First-principles data

wurtz-stannite Cu2ZnSiS4, I dopant on a S site (site 1 of 3), doped with 6.25% iodine / HSE06 / computed widest band gap in the vicinity of the Fermi level: 1.348 eV / computed E_LUMO − E_HOMO: 0.824 eV / total magnetic moment per cell: 1 μB / highest spin moment of any atom: 0.258 μB [measured: undoped Cu2ZnSiS4 (orthorhombic, wurtzite-derived, Pmn21): band gap = 3.25 eV]